Relaxed structures from a DFT study of the reaction HI* → H* + I* on Rh(111) precovered with 1.9 (MeCp) per nm²

They can include metastable forms and reference structures, such as a clean host or a free molecule. Learned potentials proposed many of the starting structures, and made any amorphous part.

A slab (C18H21Rh100), relaxed in rev-vdW-DF2 with the first 50 atoms held:
139
Lattice="13.4753 0 0 -6.7377 11.67 0 0 0 25" pbc="T T F"
Rh 0 1.556 6
Rh 2.695 1.556 6
Rh 5.39 1.556 6
Rh 8.085 1.556 6
Rh 10.78 1.556 6
Rh -1.347 3.89 6
Rh 1.348 3.89 6
Rh 4.043 3.89 6
Rh 6.738 3.89 6
Rh 9.433 3.89 6
Rh -2.695 6.224 6
Rh 0 6.224 6
Rh 2.695 6.224 6
Rh 5.39 6.224 6
Rh 8.085 6.224 6
Rh -4.043 8.558 6
Rh -1.347 8.558 6
Rh 1.348 8.558 6
Rh 4.043 8.558 6
Rh 6.738 8.558 6
Rh -5.39 10.892 6
Rh -2.695 10.892 6
Rh 0 10.892 6
Rh 2.695 10.892 6
Rh 5.39 10.892 6
Rh 1.348 0.778 8.2
Rh 4.043 0.778 8.2
Rh 6.738 0.778 8.2
Rh 9.433 0.778 8.2
Rh 12.128 0.778 8.2
Rh 0 3.112 8.2
Rh 2.695 3.112 8.2
Rh 5.39 3.112 8.2
Rh 8.085 3.112 8.2
Rh 10.78 3.112 8.2
Rh -1.347 5.446 8.2
Rh 1.348 5.446 8.2
Rh 4.043 5.446 8.2
Rh 6.738 5.446 8.2
Rh 9.433 5.446 8.2
Rh -2.695 7.78 8.2
Rh 0 7.78 8.2
Rh 2.695 7.78 8.2
Rh 5.39 7.78 8.2
Rh 8.085 7.78 8.2
Rh -4.043 10.114 8.2
Rh -1.347 10.114 8.2
Rh 1.348 10.114 8.2
Rh 4.043 10.114 8.2
Rh 6.738 10.114 8.2
Rh 0.003 0 10.373
Rh 5.388 0.012 10.374
Rh 8.084 0.019 10.38
Rh 10.788 0.002 10.358
Rh -1.335 2.338 10.378
Rh 1.331 2.324 10.381
Rh 4.048 2.318 10.381
Rh 6.74 2.331 10.372
Rh 9.431 2.324 10.384
Rh -0.006 4.673 10.36
Rh 2.696 4.659 10.355
Rh 5.399 4.66 10.361
Rh 8.084 4.66 10.36
Rh 10.771 4.675 10.383
Rh -4.024 6.992 10.378
Rh -1.35 7.003 10.372
Rh 1.337 6.998 10.362
Rh 4.044 7.001 10.356
Rh 6.746 7.007 10.355
Rh -5.38 9.348 10.384
Rh -2.682 9.331 10.373
Rh -0.016 9.339 10.383
Rh 2.688 9.338 10.352
Rh 5.393 9.347 10.363
Rh -4.052 11.662 10.375
Rh 2.708 1.563 12.507
Rh 10.767 1.56 12.512
Rh -1.345 3.876 12.513
Rh 1.352 3.907 12.514
Rh 4.016 3.911 12.507
Rh 9.442 3.899 12.516
Rh 2.705 6.223 12.521
Rh 5.385 6.233 12.522
Rh 8.072 6.221 12.514
Rh 4.034 8.549 12.524
Rh 6.732 8.523 12.509
Rh -4.056 8.566 12.506
Rh 1.377 8.575 12.508
Rh -2.697 10.892 12.514
Rh -0.004 10.878 12.508
Rh 2.705 10.881 12.511
Rh 6.728 3.912 12.588
Rh 0.021 6.224 12.584
Rh 5.376 10.872 12.588
Rh -0.005 1.573 12.731
Rh 5.381 1.554 12.714
Rh 8.1 1.555 12.726
Rh -2.707 6.21 12.731
Rh -1.347 8.566 12.714
Rh -5.387 10.887 12.712
C 6.705 3.394 14.629
C -0.412 6.504 14.627
C 5.837 11.104 14.63
C 1.399 0.01 14.746
C 12.703 0.902 14.703
C 6.045 1.117 14.747
C 5.553 2.467 14.698
C 7.909 2.545 14.703
C -1.748 5.882 14.703
C -0.643 7.964 14.696
C -2.059 8.209 14.749
C 7.217 10.576 14.697
C 7.531 1.157 14.787
C 0.618 1.274 14.788
C -2.764 6.901 14.791
H 11.894 1.54 15.07
H 4.579 2.783 15.075
H 8.867 2.922 15.07
H -1.896 4.863 15.069
H 0.116 8.652 15.074
H 7.435 9.575 15.074
H 5.491 0.275 15.167
H 2.108 2.799 15.19
H 6.67 4.351 15.163
H 0.435 6.059 15.162
H 8.643 7.426 15.185
H -2.514 9.11 15.169
H 5.028 10.592 15.162
H 1.361 10.77 15.185
H -4.331 11.624 15.166
H 9.401 0.286 15.427
H 0.429 3.326 15.436
H 9.03 5.71 15.44
C 8.32 0.12 15.54
C 1.117 2.475 15.545
C 9.421 6.733 15.546
H 8.071 0.17 16.617
H 1.2 2.231 16.622
H -3.888 6.931 16.621
